NiAl [Pm-3m], randomly placed Ta atoms on Al sites, 11.8 per 100 lattice sites, or 24% of the Al sites, begun with parallel moments, atoms at rest, averaged over directions by PBEsol + Kubo-Greenwood -> single-spin-channel residual resistivity ρ0 (spin parallel to the initial magnetisation) 220 μΩ cm, spin-down residual resistivity (spin antiparallel to the initial moments) 220 μΩ cm
CoSi [P213], randomly placed interstitial N atoms, 12.0 per 100 lattice sites, begun with parallel moments, atoms at rest, averaged over directions by r2SCAN + Kubo-Greenwood on PBEsol geometries (remark: not checked against measurements; unreliable and perhaps mostly an artifact, as the method gives even the perfect crystal a sizable resistivity; the host has few or slow carriers, so it may be off severalfold; some moments ended antiparallel, which may not be the lowest order; not fully relaxed; this functional tends to overestimate metals' moments) -> single-spin-channel residual resistivity ρ0 (spin parallel to the initial magnetisation) 720 μΩ cm, spin-down residual resistivity (spin antiparallel to the initial moments) 1200 μΩ cm
CoSi2 [Fm-3m], antisite disorder, long-range order parameter 0.74, where 1 is ordered and 0 random, begun with parallel moments, atoms at rest, averaged over directions by LDA + Kubo-Greenwood on PBEsol geometries (remark: not checked against measurements; not fully relaxed) -> single-spin-channel residual resistivity ρ0 (spin parallel to the initial magnetisation) 300 μΩ cm, spin-down residual resistivity (spin antiparallel to the initial moments) 330 μΩ cm
Co2Si [Pnma], randomly placed Co atoms on Si sites, 6.2 per 100 lattice sites, or 19% of the Si sites, begun with parallel moments, atoms at rest, averaged over directions by PBEsol + Kubo-Greenwood (remark: may be somewhat high, as the method gives the perfect crystal a resistivity too; unreliable and perhaps mostly an artifact, as the method gives even the perfect crystal a sizable resistivity; the host has few or slow carriers, so it may be off severalfold; functionals differ widely on it; any ferromagnetism of this host is weak, and may not be real) -> single-spin-channel residual resistivity ρ0 (spin parallel to the initial magnetisation) 130 μΩ cm, spin-down residual resistivity (spin antiparallel to the initial moments) 380 μΩ cm
Ru [P63/mmc], randomly placed Co atoms on Ru sites, 3.1 per 100 lattice sites, begun with parallel moments, atoms at rest, averaged over directions by PBEsol + Kubo-Greenwood (remark: functionals differ widely on it) -> single-spin-channel residual resistivity ρ0 (spin parallel to the initial magnetisation) 6.9 μΩ cm, spin-down residual resistivity (spin antiparallel to the initial moments) 5.7 μΩ cm
VSi2 [P6222], randomly placed Si vacancies, 5.8 per 100 lattice sites, or 9% of the Si sites, begun with parallel moments, atoms at rest, averaged over directions by PBEsol + Kubo-Greenwood (remark: the host has few or slow carriers, so it may be off severalfold) -> single-spin-channel residual resistivity ρ0 (spin parallel to the initial magnetisation) 330 μΩ cm, spin-down residual resistivity (spin antiparallel to the initial moments) 330 μΩ cm